free-standing (101) slab of polar orthorhombic (Pca21) ZrO2 with 4 cation layers, polarization along the c axis, (1×2) surface cell, 1 O²⁻ added to the positive side and 1 removed from the negative side per 74 Å²; one-shot HSE06 on r2SCAN+rVV10 orbitals and geometries (remark: not checked against measurements; it may have no barrier to the lower form; only metastable; the k-mesh can miss a band edge); surface ionization energy at the positive end of the polarization 6.89 eV; ionization energy of the negative polar surface 6.93 eV; electron affinity of the positive polar surface 2.34 eV; electron affinity E_vac − EC on the side with negative bound polarization charge 2.37 eV; calculated E_gap (counting any surface states) 4.56 eV
(10-10)-cut slab of B4 (wurtzite, P63mc) ZnO with 5 cationic layers and vacuum on both sides, clean surface; r2SCAN+rVV10 (remark: the same calculation in HSE06 missed its lab check; the k-mesh can miss a band edge); ionisation potential from the bulk valence band maximum averaged over the two faces 6.26 eV
free-standing (010) slab of polar orthorhombic (Pca21) Hf0.5Zr0.5O2 with 6 cation layers, polar axis [001], Hf planes alternating with Zr planes, O → 2 F substitution at a coverage of 2 per 27 Å² on each surface; r2SCAN+rVV10 (remark: not checked against measurements; it may have no barrier to the lower form; only metastable; the k-mesh can miss a band edge); two-surface average ionization energy (IE) 7.69 eV; χ (mean of both faces) 3.26 eV; calculated E_gap (counting any surface states) 4.43 eV
m-HfO2 (111) slab in vacuum (P21/c, 5 cation layers), 5 H2O adsorbed on each surface per 49 Å² cell; r2SCAN+rVV10 (remark: not checked against measurements; some molecules are loosely bound and turn easily; sensitive to the arrangement of H; the k-mesh can miss a band edge); two-surface average ionization energy (IE) 5.38 eV; χ (mean of both faces) 0.67 eV; calculated E_gap (counting any surface states) 4.71 eV
a free-standing (112) film of 6 cation layers cut from anatase (I41/amd) TiO2, with 1 × (O added as a peroxide) on each face per 29 Å² cell; one-shot HSE06 on r2SCAN+rVV10 orbitals and geometries (remark: not checked against measurements; the k-mesh can miss a band edge); two-surface average ionization energy (IE) 8.82 eV
a free-standing (-111) film of 6 cation layers cut from monoclinic (P21/c) HfO2, bare, doped with 1 Y for Hf and 1 interstitial H per 44 Å² cell, dopants in the second cation layer; one-shot HSE06 on r2SCAN+rVV10 orbitals and geometries (remark: not checked against measurements; the k-mesh can miss a band edge); IP (surface near the dopants) 7.51 eV; far-side ionization potential (IP) 7.45 eV; electron affinity (E_vac − EC), near-dopant face 2.19 eV; EA (far face) 2.13 eV; calculated E_gap (counting any surface states) 5.31 eV
isolated slab of 6 cation layers cut parallel to the (100) plane of β-Ga2O3 (space group C2/m), indexed on a 12.2 × 3.0 × 5.8 Å cell, 2×1 cell, with 1 × (3 O replaced by 2 N) on each face per 35 Å² cell; r2SCAN+rVV10 (remark: not checked against measurements; the k-mesh can miss a band edge); two-surface average ionization energy (IE) 6.57 eV; χ (mean of both faces) 4.92 eV; calculated E_gap (counting any surface states) 1.64 eV
freestanding (100)-oriented film of rocksalt AlN (Fm-3m, 4 cation layers thick), clean surface; HSE06 on r2SCAN+rVV10 geometries (remark: this method missed its lab check; the k-mesh can miss a band edge); ionisation potential from the bulk valence band maximum averaged over the two faces 5.21 eV